With GGA-PBE, we obtain for trigonal Al5 In1 N6 (P31m) a mass density of 4.045 g cm⁻³, a mean nearest-neighbor separation of 1.921 Å, a cell length a of 5.542 Å, a length of lattice vector c of 5.150 Å, an average nearest-neighbor distance around In (CN = 4) of 2.157 Å and an average nearest-neighbor distance around Al (CN = 4) of 1.915 Å.

Calculations on orthorhombic Mo1 Nb1 Si8 Ti2 (C222) with GGA-PBE yield a mass density of 4.981 g cm⁻³, a mean nearest-neighbor separation of 2.532 Å, a cell length a of 8.301 Å, a unit-cell parameter b of 8.614 Å, a length of lattice vector c of 4.748 Å and an average nearest-neighbor distance around Mo (CN = 10) of 2.679 Å.

Calculations on monoclinic ordered In0.75Al0.25P0.75Sb0.125As0.125 (Cm) with GGA-PBEsol yield a mass density of 4.626 g cm⁻³, a mean nearest-neighbor separation of 2.461 Å, a cell length a of 11.71 Å, a unit-cell parameter b of 8.288 Å, a length of lattice vector c of 8.324 Å and a β (conventional cell) of 90.17 °.

With GGA-PBE, we obtain for orthorhombic Bi2 S2 Se1 Sn1 (Immm) a mass density of 7.111 g cm⁻³, a mean nearest-neighbor separation of 2.944 Å, a cell length a of 4.583 Å, a unit-cell parameter b of 5.992 Å, a length of lattice vector c of 11.56 Å and an average nearest-neighbor distance around Se (CN = 6) of 3.037 Å.

With GGA-PBEsol, we obtain for cubic ordered InSb0.25P0.75 (P-43m) a mass density of 5.074 g cm⁻³, a mean nearest-neighbor separation of 2.597 Å, a cell length a of 6.042 Å, an average nearest-neighbor distance around P (CN = 4) of 2.577 Å and an average nearest-neighbor distance around Sb (CN = 4) of 2.743 Å.

With GGA-PBE, we obtain for VMoCo2Ni2 (C2) a mass density of 8.970 g cm⁻³, a mean nearest-neighbor separation of 2.518 Å, a cell length a of 4.415 Å, a unit-cell parameter b of 7.687 Å, a length of lattice vector c of 4.411 Å and a β (conventional cell) of 109.1 °.

Calculations on monoclinic Au1 Lu1 Pt3 Zr1 (Cm) with GGA-PBE yield a mass density of 15.55 g cm⁻³, a mean nearest-neighbor separation of 2.833 Å, a cell length a of 9.523 Å, a unit-cell parameter b of 3.548 Å, a length of lattice vector c of 7.138 Å and a β (conventional cell) of 111.8 °.

Calculations on Al4As3P (Pm) with GGA-PBE yield a mass density of 3.184 g cm⁻³, a mean nearest-neighbor separation of 2.445 Å, a cell length a of 6.963 Å, a unit-cell parameter b of 4.021 Å, a length of lattice vector c of 7.159 Å and a β (conventional cell) of 108.9 °.

With GGA-PBE, we obtain for tetragonal Al1 Hf2 Rb1 S6 (P4/mmm) a mass density of 4.263 g cm⁻³, a mean nearest-neighbor separation of 2.516 Å, a cell length a of 7.216 Å, a length of lattice vector c of 4.950 Å and a mean S NN distance of 2.379 Å.

With GGA-PBE, we obtain for trigonal ordered Si0.25Ge0.75O2 (P3m1) a mass density of 2.551 g cm⁻³, a mean nearest-neighbor separation of 1.682 Å, a cell length a of 5.557 Å, a length of lattice vector c of 9.101 Å, an average nearest-neighbor distance around Si (CN = 4) of 1.628 Å and an average nearest-neighbor distance around Ge (CN = 4) of 1.729 Å.

Calculations on monoclinic ordered InAs0.25P0.75 (Cm) with GGA-PBE yield a mass density of 4.816 g cm⁻³, a mean nearest-neighbor separation of 2.586 Å, a cell length a of 15.73 Å, a unit-cell parameter b of 4.237 Å, a length of lattice vector c of 7.336 Å and a β (conventional cell) of 117.8 °.

With GGA-PBEsol, we obtain for Rb2Cu2Ti2PN3 (Fmm2) a mass density of 4.261 g cm⁻³, a mean nearest-neighbor separation of 2.191 Å, a cell length a of 7.313 Å, a unit-cell parameter b of 7.332 Å, a length of lattice vector c of 13.57 Å and an average nearest-neighbor distance around N (CN = 4) of 2.020 Å.